## LiVH2 (space group C2/m)
r2SCAN results
enthalpy of formation: -0.2 eV/atom

## FeCoB (space group Fmmm)
PBE results
enthalpy of formation: -0.3 eV/atom

## BiRhS (space group P213)
r2SCAN+rVV10 results
enthalpy of formation: -0.5 eV/atom

## Mn2Si3 (space group P-4c2)
r2SCAN results
enthalpy of formation: -0.1 eV/atom

## CrMnAs2 (space group Pmc21)
PBE results
enthalpy of formation: -0.2 eV/atom

## Ca2YbRuO6 (space group P21/c)
r2SCAN results
enthalpy of formation: -2.6 eV/atom

## Zr3O5(SO4) (space group P-3)
r2SCAN results
enthalpy of formation: -3.0 eV/atom

## ScMnNi2Sb2 (space group I-42d)
r2SCAN results
enthalpy of formation: -0.6 eV/atom

## Sr2CaBr6 (space group Pbcn)
r2SCAN+rVV10 results
enthalpy of formation: -2.4 eV/atom

## Mn2FeReO6 (space group P1)
r2SCAN+U results
enthalpy of formation: -1.8 eV/atom

## NbVF6 (space group P21/c)
r2SCAN+rVV10 results
enthalpy of formation: -3.2 eV/atom

## K2NiO3 (space group C2/c)
r2SCAN results
enthalpy of formation: -1.3 eV/atom